First-principles data

When tetragonal Mo$_{2}$Ta [No. 139] is calculated with EAM (force field) (remark: without LO-TO splitting), the highest zone-center phonon frequency is 226 cm-1. When InSe [Pnnm] is calculated with TASK (remark: doubtful), the calculated band gap is 1.14 eV. Experimentally, InSe (phase not stated) has a band gap of 1.3 eV (298 K, direct, bulk). We ran DFT (PBE) on In8PAs7 [R3] (-1.5% uniaxial strain along [1-100]) and found that its lattice constant a is 10.53 Å, its lattice constant c is 13.11 Å, its density is 5.777 g/cm³, its mean distance to the nearest neighbour is 2.634 Å, its shortest distance from As to its first shell of neighbours is 2.644 Å and its longest distance from As to its first shell of neighbours is 2.740 Å. When tetragonal Al$_{2}$GaSb$_{4}$Sc [No. 123] is calculated with r2SCAN meta-GGA (remark: without LO-TO splitting), the highest zone-center phonon frequency is 242 cm-1.